Computed values

Q: What does PBEsol on HSE06 geometries give for the complex formed by an Al-site vacancy and a H interstitial in wurtzite AlN (charge 0, spin 1, about Cs symmetry, nucleus: Al with 4 N at 1.84 to 1.92 Å, 4.55 Å from the atom with the most spin) (remark: the isotropic part lacks core polarization)?
A: The isotropic ²⁷Al hyperfine coupling a is -5.48 MHz and the axial ²⁷Al hyperfine coupling b (A∥ = a + 2b) is 0.64 MHz.

Task: estimate the DD-PBE0 on HSE06 geometries result for an Al-site vacancy in corundum (Al2O3) (charge -2, spin 1/2, about C1 symmetry, nucleus: Al with 6 O at 1.91 to 1.93 Å, part of the defect, 3.76 Å from the atom with the most spin) (remark: the isotropic part lacks core polarization).
Answer: isotropic ²⁷Al hyperfine coupling a -0.31 MHz and axial ²⁷Al hyperfine coupling b (A∥ = a + 2b) 0.36 MHz

Task: estimate the r²SCAN on HSE06 geometries result for Al replacing Zr in monoclinic O2Zr (charge +1, spin 1, about C1 symmetry, nucleus: Al with 6 O at 1.85 to 2.10 Å, part of the defect, 2.1 Å from the atom with the most spin) (remark: a lower, rearranged state exists; the isotropic part lacks core polarization).
Answer: isotropic ²⁷Al hyperfine coupling a -7.54 MHz and axial ²⁷Al hyperfine coupling b (A∥ = a + 2b) 0.34 MHz